Simulation summary

Within DFT (r2SCAN), monoclinic Ca$_{2}$PdPtIn (space group C2) is found to have a near-Fermi-level density of states (DOS, window half-width ≈ 0.4 eV) of 0.367 states/eV per atom, a VRH shear modulus G of 29.04 GPa, an E$_{VRH}$ of 76.60 GPa, an enthalpy of mixing ΔH$_{mix}$ from the C2/c end members Ca$_{2}$Pt$_{2}$In and Ca$_{2}$Pd$_{2}$In of -3.132 meV/atom, a VRH Poisson's ratio of 0.319 and a polycrystalline longitudinal sound velocity of 3.881 km/s.
Within DFT-PBEsol, tetragonal HfTi$_{2}$C$_{3}$ (space group I4/mmm) is found to have a near-Fermi-level density of states (DOS, window half-width ≈ 0.4 eV) of 0.155 states/eV per atom.
tetragonal Ir1 Ni2 Pd1 Si2 (space group P4mm, no. 99) was studied in DFT (LDA), where its near-Fermi-level density of states (DOS, window half-width ≈ 0.4 eV) equals 0.367 states/eV per atom.
Within MS-B86bl, WRhPtNi (space group I-4m2) is found to have a near-Fermi-level density of states (DOS, window half-width ≈ 0.4 eV) of 0.707 states/eV per atom.
The point defect Nb$_{Sb}^{×}$ in monoclinic Nb$_{5}$GaSb$_{2}$ (space group C2/c) (32 atoms/cell) was studied in DFT-PBEsol, where its near-Fermi-level density of states (DOS, window half-width ≈ 0.4 eV) equals 0.654 states/eV per atom.
Within LAK, cubic YZr$_{3}$N$_{4}$ (space group Pm$\bar{3}$m) is found to have a near-Fermi-level density of states (DOS, window half-width ≈ 0.4 eV) of 0.285 states/eV per atom.
The point defect V$_{Mg}^{×}$ in tetragonal Ca$_{3}$MgAg$_{2}$ (space group P4/mmm) (24 atoms/cell) was studied in r2SCAN+SOC, where its near-Fermi-level density of states (DOS, window half-width ≈ 0.4 eV) equals 0.661 states/eV per atom.
Within OFR2, a neutral Si vacancy (site 1 of 9) in Sn2Si9C (space group P3m1) (36-atom cell) (remark: doubtful: a label or description may not fit the structure that was computed) is found to have a near-Fermi-level density of states (DOS, window half-width ≈ 0.4 eV) of 0.159 states/eV per atom.
Zr substituting for La in La2InGe2 (space group P4/mbm) (25% Zr) was studied in DFT (LDA), where its near-Fermi-level density of states (DOS, window half-width ≈ 0.4 eV) equals 0.433 states/eV per atom.
Within BEEF-vdW, the point defect B$_{C}$ (next to 3 Si and 1 W) in monoclinic WSi$_{5}$C$_{6}$ (space group P2) (1 out of 12) is found to have a near-Fermi-level density of states (DOS, window half-width ≈ 0.4 eV) of 0.356 states/eV per atom.
The point defect V$_{La}^{×}$ in tetragonal CaLa$_{2}$SnN (space group P4/mmm) (30 atoms/cell) was studied in DFT (r2SCAN), where its near-Fermi-level density of states (DOS, window half-width ≈ 0.4 eV) equals 0.338 states/eV per atom.
The point defect V$_{W}^{×}$ (site 2 of 3) in rhombohedral Ta$_{2}$W$_{3}$S$_{9}$Se (space group R3m) (45 atoms/cell) was studied in BEEF-vdW, where its near-Fermi-level density of states (DOS, window half-width ≈ 0.4 eV) equals 0.306 states/eV per atom.